First-principles data

compound	system	functional	remark	change in adsorption energy relative to the clean surface (positive = weaker binding) [eV]
CH$_2$CH$_2$I adsorbed on Ir(111) precovered with 1.9 hfac per nm²	1.61 nm² cell, hfac: hexafluoroacetylacetonate	rev-vdW-DF2	this method missed its lab check on clean surfaces; the clean surface's cell may differ in width	0.06
chd adsorbed on Rh(111) precovered with 1.9 (MeCp) per nm²	1.57 nm² cell, chd: 1,3-cyclohexadiene	RPBE//rev-vdW-DF2	the same calculation in rev-vdW-DF2 missed its lab check on clean surfaces; the clean surface's cell may differ in width	0.64
CH3O adsorbed on Ru(0001) precovered with 1.9 (Cp) per nm²	1.59 nm² cell	r2SCAN+rVV10//rev-vdW-DF2	the same calculation in rev-vdW-DF2 missed its lab check on clean surfaces; the clean surface's cell may differ in width	0.12
MoH2(EtCp)2 adsorbed on Mo(110) precovered with 9.1 NH per nm²	1.75 nm² cell	r2SCAN+rVV10//rev-vdW-DF2	the same calculation in rev-vdW-DF2 missed its lab check on clean surfaces; the layer rearranges into a higher form than its reference, and a lower one may exist; an adsorbate's ring lies on the surface, and has nearly left its metal; it may split as it lands; the layer has a lower arrangement that the search missed	2.40